Calculations on orthorhombic La3BiO7 [Cmcm, #63] with r2SCAN yield a rms displacement along one axis at 0 K (La) of 0.033 Å, a rms displacement along one axis at 0 K (Bi) of 0.026 Å and a rms displacement along one axis at 0 K (O) of 0.061 Å.
With r2SCAN, we obtain for omega-Zr a rms displacement along one axis at 0 K (Zr) of 0.039 Å.
Calculations on cubic MgTiIrGa [F-43m, #216] with r2SCAN yield a rms displacement along one axis at 0 K (Mg) of 0.054 Å, a rms displacement along one axis at 0 K (Ti) of 0.040 Å, a rms displacement along one axis at 0 K (Ir) of 0.029 Å and a rms displacement along one axis at 0 K (Ga) of 0.040 Å.
With r2SCAN, we obtain for orthorhombic Sr2ZrO4 [Pbam, #55] a rms displacement along one axis at 0 K (Sr) of 0.038 Å, a rms displacement along one axis at 0 K (Zr) of 0.034 Å and a rms displacement along one axis at 0 K (O) of 0.056 Å.